* Ta2WSi3C6 [P3m1]: PET-OMat-S (machine-learned potential) VRH shear modulus G 93.34 GPa, isotropic Young's modulus in the Voigt–Reuss–Hill (VRH) scheme 242.9 GPa, elastic stiffness c11 347.9 GPa, elastic stiffness c12 112.0 GPa, elastic stiffness c13 121.3 GPa, elastic stiffness c33 440.4 GPa
* Ti5Pt [C2/m], with the lattice vectors of V5Pt: PET-OMat-S (machine-learned potential) VRH shear modulus G 39.82 GPa, isotropic Young's modulus in the Voigt–Reuss–Hill (VRH) scheme 113.5 GPa, Poisson's ratio (Hill) 0.425, longitudinal sound speed in the polycrystalline material 5.882 km s⁻¹, transverse acoustic velocity v_T in polycrystalline form 2.128 km s⁻¹, Debye temperature from elastic constants 300.9 K
* Co2Pt5Ni3 [C2/m]: EAM (force field) VRH shear modulus G 59.99 GPa, isotropic Young's modulus in the Voigt–Reuss–Hill (VRH) scheme 165.1 GPa, Poisson's ratio (Hill) 0.376, longitudinal sound speed in the polycrystalline material 4.266 km s⁻¹, transverse acoustic velocity v_T in polycrystalline form 1.903 km s⁻¹, Debye temperature from elastic constants 273.8 K
* chromium(II) pyrophosphate [P2_1/c]: PET-OMat-S (machine-learned potential) VRH shear modulus G 42.98 GPa, isotropic Young's modulus in the Voigt–Reuss–Hill (VRH) scheme 109.5 GPa, Poisson's ratio (Hill) 0.274, longitudinal sound speed in the polycrystalline material 6.311 km s⁻¹, transverse acoustic velocity v_T in polycrystalline form 3.521 km s⁻¹, Debye temperature from elastic constants 508.4 K